- bare TiN(100), bis(ethylcyclopentadienyl)ruthenium adsorbed on a full inhibitor layer of diethyl sulfide (bound by Et2S → C2H5S* + C2H5*; 2.2 per nm²), 1.78 nm² cell, gas at 10 Pa: transition-state theory on rev-vdW-DF2//r²SCAN+rVV10 (remark: not checked against measurements; with estimated vibrations) log10 of the equilibrium fractional coverage by the intact molecule at 250 °C, ignoring reactions -7.5
- OH-terminated amorphous SiO2 (4.1 OH nm⁻²), reaction O-[C3H9Si]* + Ni(dmap)2 → O-Ni(dmap)* + [C3H9Si]dmap (Ni(dmap)2 = bis(1-dimethylamino-2-propoxo)nickel) at a full inhibitor layer of (dimethylamino)trimethylsilane (bound by SiMe3(NMe2) + H* → SiC3H9* + C2H7N; 2.8 per nm²), less one molecule per cell,, 1.45 nm² supercell, gas pressure 10 Pa: transition-state theory on ωB97M-V//r²SCAN+rVV10 (remark: not checked against measurements; one patch of a glass that a learned potential made; the slab has a lower form; with estimated vibrations) log10 of the first-order rate constant for reaction of the adsorbed species, in s⁻¹, at 250 °C -16.0
- amorphous HfO2 with 6.7 OH·nm⁻² following the surface reaction O-H* + Ru(cymene)(chd) → O-Ru(cymene)(chd·H)*, reaction Ru(cymene)(chd·H)* + H2 → RuH(cymene)* + chd·H2, simulation cell cross-section 1.19 nm²: r²SCAN+rVV10 (remark: not checked against measurements; one patch of a glass that a learned potential made) reaction energy to the adsorbed products, relative to the separated reactants 0.97 eV, energy of the separated products relative to the separated reactants 1.48 eV, by-product desorption energy 0.51 eV
- (110) face of tungsten with a half monolayer of atomic oxygen adsorbed in threefold hollow positions (2×1 periodicity), reaction MoCl5 → MoCl4* + Cl* at a full inhibitor layer of butanethiol (bound by BuSH → C4H9S* + ½ H2; 5.3 per nm²), less one molecule per cell,, simulation cell cross-section 1.70 nm²: optB88-vdW//r²SCAN+rVV10 (remark: not checked against measurements; an unconfirmed saddle; the adsorbed precursor is ionized, so this holds only at about one per cell; the reference layer relaxed to a lower form) E_a from the adsorbed state 0.78 eV
- clean (111) facet of Cu, (tert-butylimido)tris(dimethylamido)tantalum adsorbed, simulation cell cross-section 1.48 nm²: rev-vdW-DF2//r²SCAN+rVV10 (remark: this method missed its lab check on desorption) E_ads of the molecule (negative = bound) -1.40 eV